Calculated properties

InTe (space group I4/mcm), neutral point defect V_In (10-fold site), supercell size: 32 atoms, chemical potential limit: In-rich; DFT (PBEsol); formation energy 0.31 eV
BaO6PbSnTi (space group F-43m); DFT (PBE); mean electronic relative permittivity 6.242; long-wavelength refractive index (mean over directions) 2.498; birefringence (extraordinary less ordinary index) 0.000
BiMn2Sb (space group P-6m2); DFT (PBE); density of states within about 0.2 eV of the Fermi level 0.538 states/eV per atom; spin polarisation near the Fermi level 0.78 %; largest spin moment on one atom 3.419 μB
ordered ZnS0.5Te0.5 (space group R3m), point defect Cu_Zn (next to 3 S and 1 Te), on 1 of 14 sublattice sites; PET-OMat-S (machine-learned potential); substitution energy 1.00 eV
ordered InSb0.25As0.5P0.25 (space group P-42m); PET-OMat-S+D3(BJ) (machine-learned potential); shear modulus (Hill average) 24.60 GPa; Young's modulus (Hill average) 63.71 GPa; highest zone-centre vibration of the computed cell 284.9 cm⁻¹; energy of mixing from In4As3P and In4Sb3P in the P-43m structure 11.92 meV/atom; Poisson's ratio (Hill average) 0.295; Vickers hardness (empirical estimate) 3.715 GPa
ordered Sb2S1.5Te1.5, point defect Br_S (5-fold site) in a sheet, on 1 of 6 sublattice sites; DFT (PBE); lattice constant a 4.246 Å; lattice constant b 7.451 Å; height between the outermost atoms 7.303 Å; mean distance from the doped site to its 5 nearest neighbours 3.183 Å; change in area per atom 5.950 %
anti-CdI2-type OTi2; PBE+U; density of states within about 0.4 eV of the Fermi level 0.387 states/eV per atom
cubic BP (110) surface, t_film = 9.6 Å; HSE06@PBE; theoretical band gap 1.32 eV [experiment: bulk BP (zinc blende, F-43m): band gap = 2.0 eV]
Na2S (110) surface (space group Fm-3m), t_film = 6.8 Å; PBE+D3(BJ); ionization potential 4.54 eV
ordered Zr0.25Ti0.75O2 (space group C222), neutral point defect V_O (site 1 of 3), 36 atoms per supercell; optB88-vdW (remark: doubtful: the moment doesn't fit the electron count, so bands are partly filled on this k-mesh); net spin moment of the cell 1.332 μB; largest spin moment on one atom 0.151 μB
ordered Sc0.75Al0.25N (space group C2/m), neutral point defect V_N (next to 2 Al and 4 Sc), 32-atom supercell, referenced to the pure elements; DFT (PBE); formation energy 3.09 eV
ordered W0.5Mo0.5Si2 (010) surface (space group Cmmm), t_film = 11.7 Å; RPBE; work function 4.37 eV
CdPbSSe (space group R3m); MACE-MPA-0+D3(BJ) (machine-learned potential); elastic constant C44 30.44 GPa; Poisson's ratio (Hill average) 0.329; longitudinal speed of sound in a polycrystal 3.547 km/s; transverse speed of sound in a polycrystal 1.791 km/s; elastic Debye temperature 206.9 K
ordered Sc0.25In0.25Al0.5N (110) surface (space group Imma), t_film = 4.3 Å; DFT (PBEsol); surface energy 1.08 J/m2
B2 CoFe (space group Pm-3m); DFT (PBE); formation energy -0.07 eV/atom
H2LiO2P (space group C2/m), sheet, 2-layer slab; DFT-LDA; theoretical band gap 5.03 eV